Simulation summary

compound & space group & system & method & remark & result \\
\hline
beta-Ga$_{2}$O$_{3}$ & - & vacancy on the gallium sublattice, charge -1, spin 1, on the Ga site with 4 O at a mean 1.84 Å, about C2h symmetry, nucleus: O with 4 Ga at 1.88 to 2.10 Å, 2.74 Å from the atom with the most spin, mean of 4 alike & r2SCAN on HSE06 geometries & in a test radical the isotropic part was over 25% off the all-electron value & ¹⁷O Fermi contact term -2.70 MHz; ¹⁷O axial hyperfine parameter b with A∥ = a + 2b -2.95 MHz \\
quartz (SiO$_{2}$) & P3$_{2}$21 & arsenic on the silicon site adjacent to fluorine on the oxygen site, charge -1, spin 1/2, about C1 symmetry, nucleus: O with 2 Si at 1.61 Å, 3.53 Å from the atom with the most spin & HSE06 hybrid DFT & this charge is never the stable one & ¹⁷O Fermi contact term -4.86 MHz; ¹⁷O axial hyperfine parameter b with A∥ = a + 2b -1.18 MHz; ¹⁷O C$_{Q}$ -5.58 MHz; EFG asymmetry parameter η 0.20; Voronoi spin population of the atom 0.016 electrons; site-projected net spin of s character (PAW sphere) 0.001 electrons \\
monoclinic ZrO$_{2}$ & - & iron on the zirconium site, charge -1, spin 5/2, about C1 symmetry, nucleus: O with 1 Fe at 1.96 Å and 2 Zr at 2.03 to 2.14 Å, 1.96 Å from the atom with the most spin & DD-PBE0 on HSE06 geometries & - & ¹⁷O Fermi contact term -14.0 MHz; ¹⁷O axial hyperfine parameter b with A∥ = a + 2b -2.79 MHz; ¹⁷O C$_{Q}$ -1.49 MHz; Voronoi spin population of the atom 0.146 electrons \\
N2 O1 Si2 & Cmc2$_{1}$ & aluminum on the silicon site adjacent to a vacancy on the nitrogen sublattice, charge +1, spin 1/2, about C1 symmetry, nucleus: O with 2 Si at 1.59 to 1.67 Å, 3.65 Å from the atom with the most spin & DD-PBE0 on HSE06 geometries & this charge is never the stable one; not fully relaxed & ¹⁷O Fermi contact term -43.0 MHz; ¹⁷O axial hyperfine parameter b with A∥ = a + 2b -4.72 MHz; ¹⁷O C$_{Q}$ -5.69 MHz; Voronoi spin population of the atom 0.036 electrons \\
MgO & Fm-3m & vacancy of O next to a vacancy of O, charge +1, spin 1/2, about D2h symmetry, nucleus: O with 6 Mg at 2.09 to 2.13 Å, 2.09 Å from the atom with the most spin, mean of 2 alike & PBEsol on HSE06 geometries & - & ¹⁷O Fermi contact term -9.61 MHz; ¹⁷O axial hyperfine parameter b with A∥ = a + 2b -2.20 MHz; ¹⁷O C$_{Q}$ -0.41 MHz; Voronoi spin population of the atom 0.015 electrons \\
anatase (TiO$_{2}$) & - & iron on the titanium site, charge +2, spin 2, about Cs symmetry, nucleus: O with 3 Ti at 1.91 to 2.00 Å, 4.28 Å from the atom with the most spin, mean of 2 alike & HSE06 hybrid DFT & a lower, rearranged state exists & ¹⁷O Fermi contact term -1.66 MHz; ¹⁷O axial hyperfine parameter b with A∥ = a + 2b -1.33 MHz; ¹⁷O C$_{Q}$ -1.15 MHz; EFG asymmetry parameter η 0.83; Voronoi spin population of the atom 0.027 electrons; site-projected net spin of s character (PAW sphere) 0.001 electrons \\
sapphire (Al$_{2}$O$_{3}$) & - & carbon on the oxygen site, charge +1, spin 1/2, about C1 symmetry, nucleus: O with 4 Al at 1.83 to 1.99 Å, 2.51 Å from the atom with the most spin & DD-PBE0 on HSE06 geometries & this charge is never the stable one & ¹⁷O Fermi contact term -23.2 MHz; ¹⁷O axial hyperfine parameter b with A∥ = a + 2b -9.73 MHz; ¹⁷O C$_{Q}$ 2.55 MHz; Voronoi spin population of the atom 0.056 electrons \\
Ga1 In1 O4 Zn1 & P2/m & vacancy on the zinc sublattice, Ga and Zn ordered in rows, charge -1, spin 1/2, about Cs symmetry, nucleus: O with 2 Ga at 1.84 Å and 1 Zn at 2.16 Å, 3.06 Å from the atom with the most spin & HSE06 hybrid DFT & this charge is never the stable one & ¹⁷O Fermi contact term -5.39 MHz; ¹⁷O axial hyperfine parameter b with A∥ = a + 2b -5.21 MHz; ¹⁷O C$_{Q}$ -4.82 MHz; EFG asymmetry parameter η 0.59; Voronoi spin population of the atom 0.028 electrons; site-projected net spin of s character (PAW sphere) 0.001 electrons \\
Hf1 O4 Zr1 & Pc & copper on the hafnium site, polar orthorhombic phase, Hf and Zr in alternate (001) planes, charge +1, spin 2, about C1 symmetry, nucleus: O with 1 Cu at 1.98 Å, 2 Zr at 2.14 to 2.34 Å and 1 Hf at 2.24 Å, 1.98 Å from the atom with the most spin & PBEsol on HSE06 geometries & this charge is never the stable one; a lower, rearranged state exists; not a gapped ground state in this method & ¹⁷O Fermi contact term -10.8 MHz; ¹⁷O axial hyperfine parameter b with A∥ = a + 2b -6.75 MHz; ¹⁷O C$_{Q}$ -3.60 MHz; Voronoi spin population of the atom 0.171 electrons \\
monoclinic HfO2 & P21/c & As on Hf's site, charge -2, spin 1/2, about C1 symmetry, nucleus: O with 3 Hf at 2.05 to 2.15 Å, 2.95 Å from the atom with the most spin & r2SCAN on HSE06 geometries & this charge is never the stable one; in a test radical the isotropic part was over 25% off the all-electron value & ¹⁷O Fermi contact term -13.1 MHz; ¹⁷O axial hyperfine parameter b with A∥ = a + 2b -1.88 MHz \\
cubic Y$_{2}$O$_{3}$ & - & oxygen interstitial, charge +1, spin 1/2, about C1 symmetry, nucleus: O with 4 Y at 2.26 to 2.35 Å, 2.85 Å from the atom with the most spin & DD-PBE0 on HSE06 geometries & - & ¹⁷O Fermi contact term -4.31 MHz; ¹⁷O axial hyperfine parameter b with A∥ = a + 2b -4.70 MHz; ¹⁷O C$_{Q}$ 0.51 MHz; Voronoi spin population of the atom 0.025 electrons \\
wurtzite AlN & P63mc & O on N's site next to a vacancy of N, charge +1, spin 1/2, about Cs symmetry, nucleus: O with 4 Al at 1.90 to 1.99 Å, part of the defect, 1.99 Å from the atom with the most spin & r2SCAN on HSE06 geometries & in a test radical the isotropic part was over 25% off the all-electron value & ¹⁷O Fermi contact term -107 MHz; ¹⁷O axial hyperfine parameter b with A∥ = a + 2b -7.92 MHz \\
argutite (GeO$_{2}$) & - & nitrogen on the oxygen site adjacent to a hydrogen interstitial defect, charge +1, spin 1/2, about Cs symmetry, nucleus: O with 3 Ge at 1.89 to 1.91 Å, 2.66 Å from the atom with the most spin, mean of 2 alike & DD-PBE0 on HSE06 geometries & - & ¹⁷O Fermi contact term -6.65 MHz; ¹⁷O axial hyperfine parameter b with A∥ = a + 2b -3.78 MHz; ¹⁷O C$_{Q}$ 7.86 MHz; Voronoi spin population of the atom 0.019 electrons \\
zircon-type HfSiO$_{4}$ & - & vacancy on the silicon sublattice, charge +1, spin 3/2, about Cs symmetry, nucleus: O with 2 Hf at 2.06 to 2.12 Å and 1 O at 2.19 Å, with the most spin & r2SCAN on HSE06 geometries & this charge is never the stable one; a lower, rearranged state exists; the state is in doubt; the ground state is unsure; in a test radical the isotropic part was over 25% off the all-electron value & ¹⁷O Fermi contact term -35.1 MHz; ¹⁷O axial hyperfine parameter b with A∥ = a + 2b -42.0 MHz \\
wurtzite ZnO & P63mc & Cu on Zn's site next to a vacancy of O, charge +2, spin 1/2, about Cs symmetry, nucleus: O with 1 Cu at 1.85 Å and 3 Zn at 1.97 to 2.02 Å, 1.85 Å from the atom with the most spin, mean of 2 alike & DD-PBE0 on HSE06 geometries & - & ¹⁷O Fermi contact term -13.7 MHz; ¹⁷O axial hyperfine parameter b with A∥ = a + 2b -13.0 MHz; ¹⁷O C$_{Q}$ -1.18 MHz; Voronoi spin population of the atom 0.071 electrons \\